DFT results

ordered Hf0.5Ti2.5NbN4 (I4/mmm, #139), neutral nitrogen self-interstitial, 32-atom supercell, elemental reference states | optB86b-vdW (remark: doubtful: it includes the strain energy of another functional's geometry) | formation energy: 3.27 eV
PtPd (P-6m2), (11-20) surface, 4.1 Å film | DFT-PBEsol (remark: doubtful) | mean density of states in a window of roughly ±0.2 eV centred on E_F: 2.400 states/eV per atom
Ca3STe2 (P63/mmc), (10-10) surface, 7.3 Å film | r²SCAN+SOC (remark: doubtful: the cells may differ in a second way, such as a distortion that only some of them made, so their differences needn't come from the stated change) | E_surf: 0.82 J m-2
Mg3Y3AuCu2 (P-62m) | PET-OMAD-S (machine-learned potential) | bulk modulus K: 63 GPa